MgTiIrGa [No. 216], uniaxially strained by +2% along [111] | HSE06 | cell volume per atom: 15.0 A^3/atom
WPt$_2$ [No. 71], uniaxially strained by -2.25% along [100] | SCAN+rVV10 | cell volume per atom: 14.5 A^3/atom